Calculated properties

[r²SCAN] ZrScC (C2/m, no. 12): reflectance dip wavelength = 440 nm, reflectivity at the dip wavelength = 29 %